Simulation summary

Formula & Symmetry & Case & Theory & Remark & Result \\
\hline
MgTlAs & P21/m & temperature: 300 & Boltzmann equation in r²SCAN & - & average κ$_{L}$ at 300 K (BTE, r2SCAN) 1.16 W/mK; smallest eigenvalue of the κ$_{L}$ tensor at 300 K (r2SCAN-BTE) 0.80 W/mK; r2SCAN Boltzmann-transport lattice thermal conductivity anisotropy (highest/lowest direction) at 300 K 1.68; average phonon broadening relative to mode frequency at 300 K from the BTE with the r2SCAN functional 3.90 %; r2SCAN BTE coherent share of κ$_{lat}$ at 300 K 8.00 % \\
B2 ScAl & Pm-3m & temperature: 300 & Boltzmann equation in r²SCAN & without scattering by electrons; metallic, and in good metals electrons carry most of the heat; the lattice part leaves out scattering by electrons, so may be too high & average κ$_{L}$ at 300 K (BTE, r2SCAN) 15.47 W/mK; smallest eigenvalue of the κ$_{L}$ tensor at 300 K (r2SCAN-BTE) 15.47 W/mK; r2SCAN Boltzmann-transport lattice thermal conductivity anisotropy (highest/lowest direction) at 300 K 1.00 \\